Simulation summary

Within r2SCAN+rVV10, HgZn2Te3 (Cc) is found to have an elastic constant (C44) of 17.8 GPa, an elastic constant (C55) of 17.6 GPa, an elastic constant (C66) of 23.3 GPa, an elastic constant (C15) of 7.5 GPa, an elastic constant (C25) of -7.3 GPa and an elastic constant (C35) of 0.3 GPa.
FePd2Cu (I4/mmm) was studied in r²SCAN, where its elastic constant (C11) equals 246 GPa, its elastic constant (C12) equals 130 GPa, its elastic constant (C13) equals 163 GPa, its elastic constant (C33) equals 220 GPa, its elastic constant (C44) equals 105 GPa and its elastic constant (C66) equals 90.7 GPa.
Within r²SCAN, Ba2TiOF6 (Cc) is found to have an elastic constant (C11) of 99.7 GPa, an elastic constant (C12) of 42.1 GPa, an elastic constant (C13) of 39.2 GPa, an elastic constant (C22) of 94.9 GPa, an elastic constant (C23) of 49.9 GPa and an elastic constant (C33) of 110 GPa.
Ca2GaIrO6 (C2/m) was studied in r²SCAN, where its elastic constant (C11) equals 277 GPa, its elastic constant (C12) equals 123 GPa, its elastic constant (C13) equals 167 GPa, its elastic constant (C22) equals 282 GPa, its elastic constant (C23) equals 121 GPa and its elastic constant (C33) equals 286 GPa.
AgNi(SO4)2 (P-1) was studied in r2SCAN+U, where its elastic constant (C44) equals 33.6 GPa, its elastic constant (C55) equals 34.1 GPa, its elastic constant (C66) equals 38.6 GPa, its elastic constant (C14) equals 18.1 GPa, its elastic constant (C15) equals 15.5 GPa and its elastic constant (C16) equals 9.4 GPa.
Within r²SCAN, RhPd2Al3 (P4/mmm) is found to have an elastic constant (C11) of 262 GPa, an elastic constant (C12) of 138 GPa, an elastic constant (C13) of 157 GPa, an elastic constant (C33) of 228 GPa, an elastic constant (C44) of 102 GPa and an elastic constant (C66) of 94.1 GPa.
calcium tungstate (P2/c) was studied in r²SCAN, where its elastic constant (C11) equals 188 GPa, its elastic constant (C12) equals 43.5 GPa, its elastic constant (C13) equals 97.3 GPa, its elastic constant (C22) equals 102 GPa, its elastic constant (C23) equals 65.0 GPa and its elastic constant (C33) equals 236 GPa.
C11H15Cl2NO2 (P2_1) was studied in r2SCAN+rVV10, where its elastic constant (C11) equals 23.1 GPa, its elastic constant (C12) equals 7.3 GPa, its elastic constant (C13) equals 8.1 GPa, its elastic constant (C22) equals 14.7 GPa, its elastic constant (C23) equals 12.4 GPa and its elastic constant (C33) equals 24.1 GPa.